First-principles data

melt-quenched amorphous InGaZnO4 (quench rate 270 K/ps), O atom (neighbours Zn at 1.84 Å (which has 3 O), Ga at 1.89 Å (5 O), Zn at 1.92 Å (4 O)), quenched, defect-free, sample ID 2, 1 eV broadening applied, energy calibrant: measured ZnO peak by r²SCAN with half a core hole (remark: not checked against measurements; a learned potential made the glass) => peak cross-section of the O K-edge absorption (1st of 4 peaks) 1.09 Mb, peak cross-section of the O K-edge absorption (2nd of 4 peaks) 0.69 Mb, peak cross-section of the O K-edge absorption (3rd of 4 peaks) 0.74 Mb, peak cross-section of the O K-edge absorption (4th of 4 peaks) 0.71 Mb